1. [Ru(NH3)(H2O)5]³⁺ in aqueous solution, octahedral structure, 2S + 1 = 2: B3LYP-D4/C-PCM with no outer waters bond length from Ru to ammonia 2.078 Å, shortest bond length from Ru to water 2.031 Å, longest bond length from Ru to water 2.131 Å
2. [Ru(NH3)(H2O)5]2+ (solvent: water), octahedral, S = 0: B3LYP-D4/C-PCM with no outer waters bond length from Ru to ammonia 2.099 Å, shortest bond length from Ru to water 2.139 Å, longest bond length from Ru to water 2.183 Å